DFT results

Crystal & Case & Theory & Remark & Result \\
\hline
a Ga vacancy near the interface of Al2SiO5 on GaN(0001) & 6.1 Å into the GaN from interface 1, the Ga face, (0001), of GaN against Al2SiO5, at a site bonded to 4 N & HSE06 & one site in one model & spin-only total magnetic moment of the supercell, charge state -1 2 μB; minimum N–N distance across the vacancy (q = -1) 3.46 Å; largest Hirshfeld atomic magnetic moment, on N, in charge state -1 0.75 μB \\
an O vacancy near the interface of SiO2 on Si0.75Ge0.25(001) strained to Si & 0.4 Å into the amorphous SiO2 from interface 1, at a site bonded to 2 Si & HSE06 & one site in one model & spin-only total magnetic moment of the supercell, charge state +2 0.00 μB; minimum Si–Si distance across the vacancy (q = +2) 4.26 Å \\
near-interface W_In in an a-HfO$_{2}$/a-In$_{3}$GaZn$_{2}$O$_{8}$ stack & 0.7 Å deep in the a-In$_{3}$GaZn$_{2}$O$_{8}$ layer measured from interface 2, bonded to 6 O & HSE06 & one site in one model & spin-only total magnetic moment of the supercell, charge state +3 0.00 μB; shortest bond length of the W atom, to O, charge state +3 1.777 Å; q$_{IAO}$(W), charge state +3 2.01 e \\
near-interface N_O in an a-Al$_{2}$O$_{3}$/a-InGaZn$_{4}$O$_{7}$ stack & interface 1, depth 0.3 Å into a-Al$_{2}$O$_{3}$, CN(Al) = 1, CN(Ga) = 1, CN(Zn) = 2 & HSE06 & one site in one model & spin-only total magnetic moment of the supercell, charge state +3 2 μB; shortest bond length of the N atom, to O, charge state +3 1.236 Å; q$_{IAO}$(N), charge state +3 -0.12 e; largest Hirshfeld atomic magnetic moment, on N, in charge state +3 1.05 μB \\